DFT results

rev-vdW-DF2 gives Ru(hfac)2(CO)2 adsorbed on Ru(0001) precovered with 5.0 O per nm² (1.59 nm² cell, hfac: hexafluoroacetylacetonate) a r_max(Ru–O), adsorbate-internal bonds of 2.16 Å, a d_max(C-C) within the adsorbate of 1.54 Å and a r_max(C–F), adsorbate-internal bonds of 1.40 Å.